First-principles data

crystal  symmetry  theory  remark  formation energy from the elements [eV per atom]
RaSr3S4  No. 65  PET-MAD-S 1.6 (machine-learned potential)  -  -2.41
In4Bi2SeS7  No. 8  LDA  doubtful: it includes the strain energy of another functional's geometry  -0.54
Sc3CuAg2Se6  No. 162  MACE-MPA-0 (machine-learned potential)  -  -1.06
Mg2Cd2S3Se  No. 8  PBEsol+D3(BJ)  doubtful: it includes the strain energy of another functional's geometry  -1.00